{"compound": "tetragonal Rb2SeCl4IBr", "space_group": "I4mm", "method": "PET-OMat-S+D3(BJ) (machine-learned potential)", "remark": "doubtful: the cell and its end members may not have kept one structure", "mixing energy relative to Rb2SeCl4Br2 and Rb2SeCl4I2 in the I4/mmm structure [meV per atom]": 3.291}